Simulation summary

formula  symmetry  measured  theory  calculated electronic band gap [eV]
ilmenite-type NaNbO3  R-3  NaNbO3 (Pbcm): band gap 3.4 eV (approximate typical value)  evGW0  6.66
CsBrF₆  R-3  -  hybrid DFT (HSE06)  5.24